Simulation summary

rev-vdW-DF2 run on trigonal MoSeTe (space group P-3m1), two-dimensional (2D) nanosheet, 1L finished: calculated direct band gap = 1.329 eV
DFT-LDA run on monoclinic HfSnSe4 (space group C2/m), two-dimensional (2D) nanosheet, 1L (remark: doubtful: it includes the strain energy of another functional's geometry) finished: enthalpy of formation = -0.71 eV per atom
DFT (PBE) run on monoclinic HfPt2S6 (space group C2/m) finished: calculated direct band gap = 1.088 eV
AM05 run on η-carbide-type Zr4Pd2O, neutral H at an interstitial site, 28-atom cell, μi = μi(pure element) (remark: doubtful: it includes the strain energy of another functional's geometry) finished: E_f = -0.40 eV